Within r2SCAN+rVV10, In₂Te₂S in Imm2, No. 44 is found to have a net magnetic moment of 0.0 μB/atom.

NbPt₆Ga in P4/mmm, No. 123 was studied in r²SCAN, where its shear modulus equals 89 GPa and its Young's modulus equals 240 GPa.

Within r²SCAN, Sr₅Cr₃F₁₉ in P1, No. 1 is found to have a volume of 14 Å³/atom.

Within diffusion Monte Carlo on cohesion (with LDA's fixed nodes), LiCl·H₂O in Cmcm, No. 63 is found to have a cohesive energy by diffusion Monte Carlo of 3.62 eV per atom.

Within r²SCAN, CaZnSi in P6₃/mmc, No. 194 is found to have a bulk modulus of 60 GPa.

The (20-21) surface of Ti2Mn3Ge in P63/mmc was studied in r²SCAN, where its surface energy equals 1.9 J/m2.

Rb2CaCl4 in I4/mmm was studied in r2SCAN+rVV10, where its density equals 2.56 g/cm³, its energy above competing phases equals 25 meV/atom and its cohesive energy equals 3.82 eV/atom.

The (131) surface of Ta3Al2Si4 in C2 was studied in r²SCAN, where its surface energy equals 2.2 J/m2.